DFT results

According to DFT-HSE06, Na2RuBr6 in #14 has a computed VBM–CBM gap of 1.7 eV. At the GW (G₀W₀@r²SCAN) level, BaY2Si3O10 in #11 shows a computed VBM–CBM gap of 7.8 eV. According to DFT-HSE06, NaAg2RhF8 in #2 has a computed VBM–CBM gap of 0.7 eV. According to DFT-HSE06, TiMnFeAl in #216 has a computed VBM–CBM gap of 0.0 eV.